Calculated properties

Crystal	Symmetry	System	Theory	Remark	Result
cerium nickel silicide (CeNi2Si2)	I4/mmm	(100) face, film thickness 6.0 Å	DFT-r2SCAN	-	density of states within about 0.2 eV of the Fermi level 0.732 states/eV per atom; spin polarisation near the Fermi level 10.81 %; largest spin moment on one atom 0.977 μB
Mg3Ir2RhIn3	P-62m	(10-10) surface, 13.2 Å film	DFT-r2SCAN	-	density of states within about 0.2 eV of the Fermi level 0.411 states/eV per atom
Sc-Rh-Ni compound Sc4RhNi2	R-3m	-	DFT-PBEsol	-	density of states within about 0.2 eV of the Fermi level 0.609 states/eV per atom; shear modulus (Hill average) 44.36 GPa; Young's modulus (Hill average) 115.9 GPa; elastic constant C11 159.6 GPa; elastic constant C12 72.33 GPa; elastic constant C13 74.65 GPa
La-Ru-Co compound La2RuCo3	P63/mmc	(10-10) face, film thickness 13.3 Å	DFT-r2SCAN	-	density of states within about 0.2 eV of the Fermi level 0.804 states/eV per atom; spin polarisation near the Fermi level -25.02 %; largest spin moment on one atom 1.839 μB
Ru-Co-Ni compound Ru2CoNi3	P3m1	(11-20) face, film thickness 6.5 Å	DFT-r2SCAN	-	density of states within about 0.2 eV of the Fermi level 1.033 states/eV per atom; spin polarisation near the Fermi level -39.80 %; largest spin moment on one atom 2.085 μB
iridium nickel silicide (IrNiSi4)	R-3m	-	DFT-r2SCAN	-	density of states within about 0.2 eV of the Fermi level 0.184 states/eV per atom
Ru-Au-Ga compound Ru5AuGa6	Immm	(001) face, film thickness 19.1 Å	DFT-HSE06	-	density of states within about 0.2 eV of the Fermi level 0.280 states/eV per atom
Y-Rh-Pd-Zn compound YRhPdZn	F-43m	(110) face, film thickness 6.8 Å	DFT-PBEsol	doubtful	density of states within about 0.2 eV of the Fermi level 0.490 states/eV per atom
cerium silicide (Ce2Si7)	Cmmm	-	DFT-HSE06	-	density of states within about 0.2 eV of the Fermi level 0.541 states/eV per atom
HfTaC2	P4/nmm	(100) surface, 9.6 Å film	HSE12s	-	density of states within about 0.2 eV of the Fermi level 0.308 states/eV per atom
manganese ruthenium cobalt silicide (MnRuCoSi)	F-43m	(110) face, film thickness 4.0 Å	DFT-r2SCAN	-	density of states within about 0.2 eV of the Fermi level 0.708 states/eV per atom; spin polarisation near the Fermi level -2.92 %; largest spin moment on one atom 3.604 μB
scandium iridium oxide (Sc2IrO6)	P42/mnm	(001) face, film thickness 18.7 Å	DFT-HSE06	-	density of states within about 0.2 eV of the Fermi level 0.289 states/eV per atom
Rh-Co-Ni compound Rh4CoNi4	I4/mmm	-	TM	-	density of states within about 0.2 eV of the Fermi level 1.181 states/eV per atom; spin polarisation near the Fermi level -3.59 %; largest spin moment on one atom 1.901 μB
Fe-Pt compound FePt5	P-62m	-	DFT-HSE06	-	density of states within about 0.2 eV of the Fermi level 0.474 states/eV per atom; spin polarisation near the Fermi level -49.40 %; largest spin moment on one atom 3.792 μB
W-Ag-Cu compound WAgCu	-	thin film exposing the (100) face, ~11 Å thick	AM05	-	density of states within about 0.2 eV of the Fermi level 0.614 states/eV per atom
PtCaSiGe2	I4mm	(100) face, film thickness 8.7 Å	r2SCAN+SOC	doubtful	density of states within about 0.2 eV of the Fermi level 0.367 states/eV per atom
RhSn2	I4/mcm	-	DFT-HSE06	-	density of states within about 0.2 eV of the Fermi level 0.328 states/eV per atom
VO	R-3m	(11-20) surface, 6.6 Å film	DFT-r2SCAN	-	density of states within about 0.2 eV of the Fermi level 0.559 states/eV per atom; spin polarisation near the Fermi level 91.08 %; largest spin moment on one atom 2.529 μB
Zr-Ti-Pd compound ZrTiPd	P4/mmm	(110) face, film thickness 9.0 Å	r2SCAN+D3(BJ)-ATM	-	density of states within about 0.2 eV of the Fermi level 1.076 states/eV per atom
OsRb2Cl4Br2	I4/mmm	-	DFT-PBEsol	-	density of states within about 0.2 eV of the Fermi level 0.583 states/eV per atom; spin polarisation near the Fermi level -99.14 %; largest spin moment on one atom 1.302 μB
silver bismuth telluride (Ag5BiTe6)	C2/m	(010) face, film thickness 12.4 Å	r2SCAN+SOC	-	density of states within about 0.2 eV of the Fermi level 0.585 states/eV per atom
Hf2InC (hafnium indium carbide)	R3m	-	HSE12s	-	density of states within about 0.2 eV of the Fermi level 0.204 states/eV per atom; mean Fermi velocity 7.233 10⁵ m/s
Fe-Co-Pd compound Fe2CoPd3	P4/mmm	(110) face, film thickness 11.2 Å	DFT-HSE06	-	density of states within about 0.2 eV of the Fermi level 0.328 states/eV per atom; spin polarisation near the Fermi level -39.45 %; largest spin moment on one atom 3.538 μB
Co-Ni compound Co3Ni2	R-3m	-	DFT-PBEsol	-	density of states within about 0.2 eV of the Fermi level 1.121 states/eV per atom; spin polarisation near the Fermi level -72.06 %; largest spin moment on one atom 1.669 μB